We ran GGA-PBE on ordered Sn0.25Si0.75O2 (space group Cmmm, No. 65) and found that its calculated lowest direct band-gap energy E_dir is 3.417 eV.
We ran GGA-PBE on ZrSc5N6 (space group C2/m, No. 12) and found that its average distance from the Sc site to its 6 nearest neighbors is 2.267 Å.
When OsGe (space group P213, No. 198) (+0.8% biaxial strain in the (111) plane) is calculated with GGA-PBEsol (remark: without LO-TO splitting), the highest phonon wavenumber at q = 0 (without LO–TO splitting) is 311 1/cm.
When KLaHf2O6 (space group Pmm2, No. 25) is calculated with mBJ (remark: doubtful), the electron effective mass m* is 7.94 m_0.
We ran r2SCAN meta-GGA on Sn3N4 (space group P31c, No. 159) and found that its formation energy per atom is 0.2 eV atom⁻¹.
We ran GGA-PBEsol on ordered W1.5Mo0.5Ru (space group Amm2, No. 38) (at 4 GPa) and found that its average volume per atom is 15 Å³ per atom.
We ran rev-vdW-DF2 on ordered Ga2Se0.5Te2.5 (space group Cm, No. 8) (on the lattice of Sb4SeTe5) and found that its density of states N(E) averaged over approximately EF ± 0.2 eV is 0.412 states/eV per atom.
When PdCu7In4 (space group P-3m1, No. 164) (-1% uniaxial strain along [11-20]) is calculated with GGA-PBEsol, the calculated energy gap is 0.0 eV.